Compound	System	Functional	Remark	Reverse activation barrier from the separately adsorbed products [eV]	Energy of the transition state relative to the gas-phase reactant [eV]
Si2H6* → 2 SiH3* on Si-precovered Ru(10-15) (5.9 Si/nm²)	1.35 nm² cell	RPBE//rev-vdW-DF2	-	1.70	-1.91
the reaction SiH2I2* → SiH2I* + I* on Si-terminated PtSi(011) (axes b < a < c) precovered with 5.1 F per nm²	1.58 nm² cell	RPBE//rev-vdW-DF2	the barrier may be too high, as the path starts above the reactants' lowest state; the surface itself rearranges; the layer rearranges into a higher form than its reference, and a lower one may exist	0.45	1.76